Formula & Case & Theory & Remark & Result \\
\hline
amorphous In-Zn oxide (In:Zn = 1:3) & Zn atom (neighbours O at 1.84, 1.86 and 1.95 Å; nearest metal Zn at 2.91 Å; 2.44 Å from the defect) at interstitial H (charge +1; as a hydroxyl; nearest metals Zn at 2.3 Å, Zn at 2.4 Å, In at 2.6 Å, In at 2.8 Å and In at 2.9 Å) & HSE06 ΔSCF on r²SCAN geometries & not checked against measurements; a learned potential made the glass; without the cell's charged background, about 0.2 eV higher per unit of positive charge & Zn 2p chemical shift in binding energy, referenced to the average of all Zn sites in the defect-free film 0.83 eV \\
amorphous In-Zn oxide (In:Zn = 1:5) & Zn atom (neighbours O at 1.92, 2.01 and 2.03 Å; H at 1.66 Å; nearest metal Zn at 2.94 Å; 1.66 Å from the defect) at interstitial H (charge -1; as H on metal; nearest metals Zn at 1.7 Å, Zn at 1.8 Å, Zn at 2.2 Å, Zn at 2.7 Å and Zn at 2.7 Å) & LAK ΔSCF on r²SCAN geometries & not checked against measurements; a learned potential made the glass; usually not the lowest form at this charge; without the cell's charged background, about 0.2 eV higher per unit of positive charge & Zn 2p chemical shift in binding energy, referenced to the average of all Zn sites in the defect-free film 0.03 eV \\
amorphous Ga-Zn-O with Ga:Zn = 1:2 & Zn atom (neighbours O at 1.96, 2.03, 2.09, 2.19 and 2.42 Å; nearest metal Zn at 2.79 Å), quenched sample no. 7, free of defects & r²SCAN ΔSCF & not checked against measurements; a learned potential made the glass & Zn 2p chemical shift in binding energy, referenced to the average of all Zn sites in the defect-free film 0.29 eV \\
amorphous Ga-Zn-O with Ga:Zn = 1:5 & Zn atom (with a share of the trapped electrons; neighbours O at 1.87 Å; nearest metal Zn at 2.45 Å; 3.75 Å from the defect) at an O vacancy holding one H (charge -1; as H on metal; the missing O was bonded to 2 Ga and 1 Zn; nearest metals Ga at 1.6 Å, Zn at 2.0 Å, Ga at 2.9 Å, Zn at 3.0 Å and Zn at 3.3 Å) & LAK ΔSCF on r²SCAN geometries & not checked against measurements; a learned potential made the glass; metals trap two of the electrons, and in HSE06 such forms are almost never as stable as charge +1; without the cell's charged background, about 0.2 eV higher per unit of positive charge & Zn 2p chemical shift in binding energy, referenced to the average of all Zn sites in the defect-free film 0.29 eV \\
amorphous In-Zn-O with In:Zn = 1:2 & Zn atom (neighbours O at 2.03, 2.06, 2.11 and 2.28 Å; H at 1.65 Å; nearest metal Zn at 2.80 Å; 1.65 Å from the defect) at an O vacancy holding one H (charge -1; as H on metal; the missing O was bonded to 4 Zn; nearest metals Zn at 1.7 Å, Zn at 1.8 Å, Zn at 2.3 Å, Zn at 3.2 Å and Zn at 3.4 Å) & LAK ΔSCF on r²SCAN geometries & not checked against measurements; a learned potential made the glass; it may ionize in a larger cell; metals trap two of the electrons, and in HSE06 such forms are almost never as stable as charge +1; includes a lasting rearrangement of the glass; without the cell's charged background, about 0.2 eV higher per unit of positive charge & Zn 2p chemical shift in binding energy, referenced to the average of all Zn sites in the defect-free film 0.30 eV \\
non-crystalline In–Ga–Zn oxide with [In]:[Ga]:[Zn] = 1:4:1 & Zn atom (neighbours O at 1.92, 1.99 and 2.00 Å; H at 1.78 Å; nearest metal In at 2.90 Å; 1.78 Å from the defect) at interstitial H (charge -1; as H on metal; nearest metals Zn at 1.8 Å, In at 1.9 Å, Ga at 2.9 Å, Zn at 2.9 Å and In at 3.1 Å) & r²SCAN ΔSCF & not checked against measurements; a learned potential made the glass; usually not the lowest form at this charge; without the cell's charged background, about 0.2 eV higher per unit of positive charge & Zn 2p chemical shift in binding energy, referenced to the average of all Zn sites in the defect-free film 0.03 eV \\
non-crystalline In–Ga–Zn oxide with [In]:[Ga]:[Zn] = 5:1:6 & Zn atom (neighbours O at 1.88, 1.88 and 1.90 Å; nearest metal Zn at 2.63 Å; 2.14 Å from the defect) at an O vacancy (charge +2; the missing O was bonded to 2 In and 2 Zn; nearest metals Zn at 2.1 Å, In at 2.2 Å, In at 2.6 Å, Zn at 2.8 Å and Zn at 3.1 Å) & r²SCAN ΔSCF & not checked against measurements; a learned potential made the glass; without the cell's charged background, about 0.2 eV higher per unit of positive charge & Zn 2p chemical shift in binding energy, referenced to the average of all Zn sites in the defect-free film 0.87 eV \\
amorphous SiO2 on amorphous InGaZnO4 (model 2) & Zn atom (bonded to 4 O at 1.95 to 2.17 Å; 4.5 Å from the defect's centre; 0.9 Å into the amorphous InGaZnO4 from the interface) at an O vacancy with 2 N in place of 2 O beside it (charge +5; spin moment 1 μB; 4.0 Å into the amorphous InGaZnO4 from the interface) in a stack & HSE06 ΔSCF & atoms' shifts narrowly missed their lab check; one small model of the interface; the mean of any spin-split line; includes a wider rearrangement of the stack; an unsure alignment; atoms move off their sites; the defect has rebonded away from its first site & Zn 2p binding energy shift relative to the average inside the defect-free amorphous InGaZnO$_4$ 1.78 eV \\